According to r²SCAN with HSE06's shift, amorphous Al71Si15B14 oxide (remark: a learned potential made the glass) has a computed Tauc gap of 6.12 eV and a refractive index at 633 nm of 1.616. At the r²SCAN with HSE06's shift level, In0.4Ga0.36Zn0.24O1.38 glass (remark: a learned potential made the glass) shows a refractive index at 633 nm of 2.025. According to r²SCAN with HSE06's shift, As13Se24Te63 glass (remark: a learned potential made the glass) has a refractive index at 1550 nm of 4.372. According to r²SCAN with HSE06's shift, Zr0.61Hf0.39OxNy glass (N/(N+O) = 0.5) (remark: a learned potential made the glass) has a computed Tauc gap of 2.96 eV and a refractive index at 633 nm of 2.574. At the r²SCAN+rVV10 level, Ge44Se18Si14Te24 glass (remark: a learned potential made the glass) shows a density of 4.757 g/cm³, a Young's modulus of 35.1 GPa, a mean coordination of 3.16, a mean bond length of 2.514 Å and a formation energy of 0.00368 eV/atom. According to r²SCAN with HSE06's shift, amorphous Zn52Ga32In16 oxide (remark: a learned potential made the glass) has a refractive index at 633 nm of 2.010. At the r²SCAN with HSE06's shift level, Sb18Te82 glass (remark: a learned potential made the glass) shows a refractive index at 1550 nm of 4.996. According to r²SCAN with HSE06's shift, Al0.38Hf0.36La0.26O1.68 glass (remark: a learned potential made the glass) has a computed Tauc gap of 5.73 eV and a refractive index at 633 nm of 1.936. At the r²SCAN+rVV10 level, Si0.34N0.29C0.28B0.09 glass (2.743 g/cm3) (remark: a learned potential made the glass) shows a Young's modulus of 253 GPa, a mean coordination of 3.54, a mean bond length of 1.755 Å, a formation energy of -0.339 eV/atom and a pressure of -4.5 GPa. According to r²SCAN with HSE06's shift, Si0.49C0.37H0.14 glass (2.248 g/cm3) (remark: a learned potential made the glass; this method failed a lab check: refractive index) has a refractive index at 633 nm of 2.672. According to r²SCAN with HSE06's shift, In0.76Ga0.24O1.5 glass (remark: a learned potential made the glass) has a refractive index at 633 nm of 2.093. At the r²SCAN with HSE06's shift level, Ti0.47Ba0.21Zr0.18Nb0.14O1.86 glass (remark: a learned potential made the glass) shows a computed Tauc gap of 4.36 eV and a refractive index at 633 nm of 2.161.